LAK on r²SCAN geometries run on amorphous InGaZnO4, O atom (bonded to 3 In and 1 Zn; 3.75 Å from the defect) at interstitial H (charge -1; as a hydroxyl; nearest metals Zn at 2.5 Å, Ga at 2.7 Å, Zn at 2.7 Å, In at 2.8 Å and Zn at 2.8 Å) (remark: such values missed their lab check; a learned potential made the glass; metals trap two of the electrons, and in HSE06 such forms are almost never as stable as charge +1; includes a lasting rearrangement of the glass; the sign means little, as η is near 1) finished: NQCC C_Q for ¹⁷O = -3.73 MHz